Simulation summary

Compound & Symmetry & Case & Functional & Remark & Result \\
\hline
isolated neutral He–Ar diatomic system & - & zero of energy at infinitely separated atoms, lowest electronic state obtained & scalar-relativistic r²SCAN & this method missed its lab check on noble gases' repulsion below 80 eV & interaction potential at an internuclear distance of 1.2 Å 10.76 eV; interaction potential at an internuclear distance of 1.3 Å 7.798 eV; interaction potential at an internuclear distance of 1.4 Å 5.586 eV; interaction potential at an internuclear distance of 1.5 Å 3.963 eV; interaction potential at an internuclear distance of 1.6 Å 2.788 eV; interaction potential at an internuclear distance of 1.8 Å 1.353 eV \\
interstitial H at the coincidence interface of Si-terminated CoSi2(111) with N-terminated wurtzite AlN(000-1) & - & ground-state solute site, one solute per 1.10 nm² of interface, lattice-matched at 9:13 surface cells with a 13.9° twist, AlN strained by 0.7% and 0.7% & r²SCAN & an idealized interface, with no sites tried inside the AlN & distance from the H solute to the nearest N atom 1.03 angstrom; Bader charge of the hydrogen solute 0.37 e; Voronoi atomic volume of segregated H 11.8 Å³ \\
O vacancy near the interface of HfO$_2$/SiO$_2$ on the Si(001) substrate & - & 2.1 Å into the amorphous SiO2 from interface 2, the first interface of SiO2 with HfO2, at a site bonded to 2 Si & HSE & one site in one model; this method missed its lab check & isotropic hyperfine coupling constant A$_{iso}$ of the 29Si nucleus with the most spin density, charge state +1 -1047.3 MHz \\
HO$_2$⁻-induced Si–O scission in Si(OSiH$_3$)$_3$-OH (a cluster mimicking SiO$_2$) in aqueous medium via a pathway that preserves the reagent's O–O bond & - & explicit solvation by 3 further H2O, 1 mol dm⁻³ etchant, by an associative mechanism & r²SCAN-D4/SMD//B3LYP-D4 & this method missed its lab check & ΔG$_{RC}$ relative to isolated reactants (T = 25 °C) -21.4 kJ mol⁻¹; Gibbs free energy of the first transition state (Si-O bond formation) relative to the separated reactants at 25 °C 18.5 kJ mol⁻¹; ΔG$_{IM}$ relative to the sum of the isolated reactants (adduct intermediate, T = 25 °C) 0.9 kJ mol⁻¹; ΔG(TS2, Si–O cleavage + H transfer) vs. separated reactants at 25 °C 51.8 kJ mol⁻¹; free energy of the product complex with respect to the isolated reactants at 25 °C 2.2 kJ mol⁻¹ \\
tetragonal (P42/nmc) ZrO2 with Li on 6.25% of the cation sites and compensating vacancies on 4.69% of the O sites & - & stress-free, one quasi-random Zr30Li2O61 cell & GGA-PBEsol & not checked against measurements; the tetragonal cell is distorted, and is tetragonal only on average & mean high-frequency relative permittivity 5.31 \\
isolated neutral Ga–Ir diatomic system & - & zero of energy at infinitely separated atoms, lowest electronic state obtained & scalar-relativistic MP2 & not checked against measurements; lacks spin-orbit coupling, which matters here; less sure, as one determinant describes the pair poorly & interaction potential at an internuclear distance of 2.2 Å -2.804 eV \\
InGaZnO$_4$ in a low-density amorphous state at 5.53 g/cm³ & - & Zn atom (bonded to 4 O at 1.91 to 2.06 Å), sample 6, generated by quenching, no defect introduced & LAK on r²SCAN geometries & such values missed their lab check; a learned potential made the glass & C_Q(⁶⁷Zn) -24.1 MHz \\
cubic Cu & Fm$\bar{3}$m, no. 225 & B-P pair (interstitial B and P on Cu's site), supercell, N$_{sites}$ = 108 & r²SCAN & - & pair separation r(B–P) for the most stable structure identified 1.86 angstrom \\
gas-phase protolysis Co(tmeda)Cl2 + N2H4 → Co(NH2NH)(tmeda)Cl + HCl & - & tmeda: tetramethylethylenediamine & ωB97X-D3(BJ) & - & reaction entropy change ΔS at 298 K and a pressure of 1 bar -16.0 J/(mol K); ΔZPE of reaction -14.8 kJ mol⁻¹ \\
180° (100) wall between ferroelectric domains of Pca21 orthorhombic ZrO$_2$ & - & tetragonal distortion pattern preserved, polar layers offset by half a unit cell, strain perpendicular to the polar axis of 0% along a and -3% along b & GGA-PBEsol & not checked against measurements & domain wall formation energy (DWE) 472.9 mJ/m²; polarization step across the wall, oxygen staying in its cation tetrahedron 121.6 μC cm⁻² \\
amorphous In-Ga-Zn-O (In:Ga:Zn = 3:1:2) & - & In atom (neighbours O at 2.13, 2.18, 2.19 and 2.41 Å; H at 1.77 Å; nearest metal Zn at 3.23 Å; 1.77 Å from the defect) at an O vacancy holding one H (charge -1; as H on metal; the missing O was bonded to 2 In and 1 Ga; nearest metals In at 2.0 Å, In at 2.3 Å, Ga at 2.4 Å, Ga at 3.0 Å and Zn at 3.5 Å) & r²SCAN & not checked against measurements; a learned potential made the glass; metals trap two of the electrons, and in HSE06 such forms are almost never as stable as charge +1; without the cell's charged background, about 0.2 eV higher per unit of positive charge; with the core hole its sign may differ & In 1s binding energy shift without final-state effects, relative to the In average in the defect-free film 0.36 eV; initial-state In 1s core-level binding energy shift relative to the same atom in the defect-free structure 0.22 eV \\
α-quartz SiO2 & P3221 & interstitial O, net spin 1 μB at charge -1 and 0 μB at charge -2, in a metastable form at charge -1 & r²SCAN & such values missed their lab check & emission FWHM at 0 K for hole capture in charge state -2 0.58 eV \\
hydrogenated amorphous silicon carbonitride (a-SiCN:H, 39 at.% H, Si$_{36}$N$_{22}$C$_{28}$H$_{54}$ cell) & - & reaction Si-H + NH3 → Si-NH2 + H2 of one molecule with one Si-H bond, cleavage of one typical 1.49 Å bond between the attacked Si (bonded to 1 H, 3 C) and H (bonded to 1 Si) & PBE0-D3(BJ) on r²SCAN+rVV10 geometries & barely checked against measurements; the glass is a bond-switching model; probably about 0.2 eV too low, to judge by coupled cluster on molecules & ΔE‡ (relative to the separated gas molecule and glass) 1.66 eV; activation energy relative to the molecule's lowest-energy state next to the bond 1.76 eV \\
polar orthorhombic (Pca21) Hf0.5Zr0.5O2 with Lu on 3.12% of the cation sites and Ta on 3.12% of the cation sites & - & stress-free, one quasi-random Hf15Zr15LuTaO64 cell, uniform polarization reversal with the polar and spacer layers swapping roles & DFT-LDA & not checked against measurements; the band's highest image may be no saddle; another path to the same state is lower & ΔE$_{sw}$ (switching barrier) 138.7 meV per formula unit \\
amorphous Si$_3$N$_4$ with 4.3 NH$_2$ and 4.3 NH per 100 Å² of surface & - & reaction [C2H3O2]* + Mo(cht)(CO)3 → [C2H3O2]Mo(cht)(CO)2* + CO (Mo(cht)(CO)3 = tricarbonyl(cycloheptatriene)molybdenum) at a full inhibitor layer of acetic acid (bound by AcOH + NH2* → C2H3O2* + NH3; 4.3 per nm²), less one molecule per cell,, 10 Pa gas pressure, 1.16 nm² cell & transition-state theory on rev-vdW-DF2//r²SCAN+rVV10 & not checked against measurements; an unconfirmed saddle; its edge-sharing tetrahedra may be unusually reactive; one patch of a glass that a learned potential made; the slab has a lower form; with estimated vibrations & Arrhenius E$_a$ of the reaction from the adsorbed state at 250 °C 1.64 eV; base-10 logarithm of the unimolecular rate constant from the adsorbed state in s⁻¹ at 250 °C -3.1; log k$_b$ (base 10, backward reaction, s⁻¹) at 250 °C 6.0; log10 of the reaction probability at 250 °C -15.0 \\
orthorhombic HfSi & Pnma, no. 62 & point defect Hf$_{\mathrm{i}}$, Hf-Hf dumbbell interstitial at an Hf site, most stable configuration found & PBEsol + dilute-defect thermodynamics & not checked against measurements & effective defect formation energy E$_f$,eff from the local Arrhenius slope of concentration at 300 °C, stoichiometric compound 9.08 eV; apparent activation energy of defect formation at 300 °C for a 0.2 at.% Hf excess 6.73 eV; apparent activation energy of defect formation at 300 °C for a 0.2 at.% Si excess 10.58 eV \\
aqueous cleavage of the Ge-S bond of Ge(OH)3-SGeH3 (a cluster model of sulfur-passivated germanium) by HF2⁻ & - & explicit solvation by 3 further H2O, 1 mol dm⁻³ etchant, by an associative mechanism & r²SCAN-D4/SMD//B3LYP-D4 & this method missed its lab check & ΔG$_{RC}$ relative to isolated reactants (T = 25 °C) -4.4 kJ mol⁻¹; Gibbs free energy of the first transition state (Ge-F bond formation) relative to the separated reactants at 25 °C 35.9 kJ mol⁻¹; ΔG$_{IM}$ relative to the sum of the isolated reactants (adduct intermediate, T = 25 °C) 13.5 kJ mol⁻¹; G(TS2) − G(separated reactants) for the Ge–S bond-breaking step at 25 °C 49.9 kJ mol⁻¹; free energy of the product complex with respect to the isolated reactants at 25 °C 2.9 kJ mol⁻¹ \\
amorphous In-Zn oxide (In:Zn = 1:1) & - & In atom (bonded to 5 O; 3.20 Å from the defect) at an O vacancy holding two H (charge +2; as one H on metal and a hydroxyl; the missing O was bonded to 4 In; nearest metals In at 2.0 Å, In at 2.1 Å, In at 2.4 Å, In at 2.6 Å and In at 3.5 Å) & LAK on r²SCAN geometries & such values missed their lab check, which had only other elements; a learned potential made the glass & QCC C_Q for In-115 91 MHz \\
Mo & - & hydrogen hopping between interstitial positions, path: the lowest for long-range travel & RPBE & - & activation energy for migration 0.16 eV \\
reaction GeH$_2$Br$_2$(g) → GeH$_2$Br(g) + Br(g) & - & - & ωB97M-V//ωB97X-D3(BJ) & not checked against measurements & D_0 3.34 eV \\
amorphous In-Ga-Zn oxide (In:Ga:Zn = 1:3:6) & - & Zn atom (bonded to 4 O; 3.81 Å from the defect) at an O vacancy holding two H (charge 0; as two H on metals; the missing O was bonded to 1 Ga and 3 Zn; nearest metals Zn at 2.0 Å, Zn at 2.1 Å, Ga at 2.6 Å, Zn at 2.8 Å and Zn at 3.3 Å) & LAK on r²SCAN geometries & such values missed their lab check; a learned potential made the glass & C_Q(⁶⁷Zn) -31.4 MHz \\
hydrogen interstitial defect in amorphous In-Ga-Zn oxide of metal composition In:Ga:Zn = 1:2:1 & - & simulation cell of 171 atoms, sample ID 5 & HSE06 + transition-state theory with r²SCAN prefactors & a learned potential made the glass; the activation energy is too high, to judge by measurements; the highest saddle's energy is only estimated & log₁₀ D$_{eff}$ (cm² s⁻¹) at 100 °C, accounting for trapping in charge state -1, with the Fermi level at the conduction-band minimum -16.6; log₁₀ D$_{eff}$ (cm² s⁻¹) at 200 °C, accounting for trapping in charge state -1, with the Fermi level at the conduction-band minimum -13.4; log₁₀ D$_{eff}$ (cm² s⁻¹) at 300 °C, accounting for trapping in charge state -1, with the Fermi level at the conduction-band minimum -11.4; log₁₀ D$_{eff}$ (cm² s⁻¹) at 400 °C, accounting for trapping in charge state -1, with the Fermi level at the conduction-band minimum -10.0 \\
a Si dangling bond (backed by three C) near the interface of nitrided SiO2 on the polar faces of 4H-SiC & - & 0.7 Å into the 4H-SiC from interface 1, the Si face, (0001), of 4H-SiC against nitrided SiO2, total charge 0, reaction: Si-H + H′2 → Si-H′ + HH′ & HISS + transition-state theory with a kT/h prefactor & one path at one site in one model; the same calculation in HSE06 missed its lab check & log₁₀ of the forward reaction rate (s⁻¹) including zero-point energy at 125 °C -19.7; log₁₀ of the forward reaction rate (s⁻¹) including zero-point energy at 400 °C -6.2; common logarithm of the zero-point-corrected back-reaction rate in s⁻¹ at 125 °C -19.8; common logarithm of the zero-point-corrected back-reaction rate in s⁻¹ at 400 °C -6.2 \\
H atom transfer from adsorbed TiHCl$_3$ to the Al-terminated Al$_3$Ti(110) surface, leaving TiCl$_3$* & - & - & rev-vdW-DF2 & this method missed its lab check & energy barrier for the surface reaction from the adsorbed initial state 0.76 eV \\